Computed values

ringwoodite (dimagnesium silicate) by r²SCAN -> formation energy per atom -3.08 eV/atom; vs expt.: formation enthalpy -512 kcal/mol, or -3.17 eV/atom (spinel, 298 K)
InB5As2Sb4 [P3m1] by MS2 (remark: doubtful: it includes the strain energy of another functional's geometry) -> formation energy per atom 0.30 eV/atom
Ge2Sc2Te5 [P-3m1] by PET-OMat-S (machine-learned potential) (remark: doubtful: it includes the strain energy of another functional's geometry) -> formation energy per atom -0.66 eV/atom
As2Co2NiPt [P-62m] by PBEsol (remark: doubtful: it includes the strain energy of another functional's geometry) -> formation energy per atom -0.07 eV/atom
HfZr3O8 [P-4m2] by PBEsol (remark: doubtful: it includes the strain energy of another functional's geometry) -> formation energy per atom -3.52 eV/atom
α-aluminum orthoarsenate by rSCAN -> formation energy per atom -2.23 eV/atom; vs expt.: formation enthalpy -1431.1 kJ/mol (298.15 K)
ordered Hg0.4Zn0.6S0.6Se0.4 [R3m] by PBE+D3 (remark: doubtful: it includes the strain energy of another functional's geometry) -> formation energy per atom -0.51 eV/atom
Ga2GeS4 [I-4m2] by LDA -> formation energy per atom -0.48 eV/atom
GeO6Si2Zn [R3] by PBEsol -> formation energy per atom -2.17 eV/atom
La2O6ScTi [P4/mmm] by vdW-DF-C09 (remark: doubtful: it includes the strain energy of another functional's geometry) -> formation energy per atom -3.72 eV/atom
CGe6Sn [P3m1] by LDA (remark: doubtful: it includes the strain energy of another functional's geometry) -> formation energy per atom 0.28 eV/atom
ordered Sn3.5Ge1.5Pb [P3m1] by MACE-MPA-0 (machine-learned potential) -> formation energy per atom 0.10 eV/atom
K2TaNbO6 [P4/mmm] by r²SCAN -> formation energy per atom -2.82 eV/atom
CoMnSn4 [I422] by PBEsol (remark: not the ground state) -> formation energy per atom -0.03 eV/atom
NbS3SeW [P3m1] by rev-vdW-DF2 (remark: doubtful: it includes the strain energy of another functional's geometry) -> formation energy per atom -0.99 eV/atom
Mg2O8Sn3 [P63mc] by PBE -> formation energy per atom -1.95 eV/atom
ordered Sn0.25Ge0.25Si0.5O2 [P3m1] by PBEsol -> formation energy per atom -2.12 eV/atom
Ni3Pb2Pt3 [P-4m2] by PET-OMat-S (machine-learned potential) -> formation energy per atom 0.02 eV/atom
Cd7HgSe6Te2 [Amm2] by PBEsol -> formation energy per atom -0.47 eV/atom
GdEuReC2 [Pnma] by PBE+U -> formation energy per atom -0.08 eV/atom
ordered Ge0.5Si0.5O2 [P1], ordered, space group P1, 50% unlike pairs by vdW-DF-C09 (remark: doubtful: it includes the strain energy of another functional's geometry) -> formation energy per atom -2.11 eV/atom
Ba2LaNbO6 [C2/m] by PBE -> formation energy per atom -3.04 eV/atom
SrPbTi2O6 [Cmcm] by RPBE (remark: doubtful: it includes the strain energy of another functional's geometry) -> formation energy per atom -2.50 eV/atom
AuGaS2 [P-3m1] by LDA (remark: doubtful: it includes the strain energy of another functional's geometry) -> formation energy per atom -0.17 eV/atom
sodium sulfhydrate (NaSH) [Pbcm] by PET-OMAD-S+D3(BJ) (machine-learned potential) -> formation energy per atom -0.79 eV/atom; vs expt.: NaSH (trigonal, R-3m): formation enthalpy -236 kJ/mol (298 K)
LiSScTe [Pmm2] by revTPSS -> formation energy per atom -1.38 eV/atom
ordered ZnSn0.5Ge0.5O3 [R3] by SevenNet-l3i5+D3(BJ) (machine-learned potential) -> formation energy per atom -1.58 eV/atom
lutetium orthotantalate (LuTaO4) [Cmmm] by r²SCAN -> formation energy per atom -3.45 eV/atom
CrPO2S2 [Cmmm] by LDA (remark: doubtful: it includes the strain energy of another functional's geometry) -> formation energy per atom -1.08 eV/atom
gamma′-CFe4, FM by r²SCAN (remark: doubtful: it includes the strain energy of another functional's geometry) -> formation energy per atom 0.16 eV/atom
Cu7LiO4 [P2/m] by MACE-MPA-0+D3(BJ) (machine-learned potential) -> formation energy per atom -0.59 eV/atom
Ga3SSe2 [Cm] by LDA (remark: doubtful: it includes the strain energy of another functional's geometry) -> formation energy per atom -0.60 eV/atom